| compound | case | method | remark | shortest Ag-Cu distance [Å] | shortest Ag-Al distance [Å] | Bader charge of the Ag solute [e] | expansion normal to the boundary, relative to the clean one [Å] |
|---|---|---|---|---|---|---|---|
| Ag substituting for Cu at the Σ5 (310)[001] symmetric tilt grain boundary in θ-CuAl2 | solute coverage of 2.2 nm⁻² | r2SCAN meta-GGA | may include another fault beside the boundary | 2.40 | 2.63 | -1.91 | 0.10 |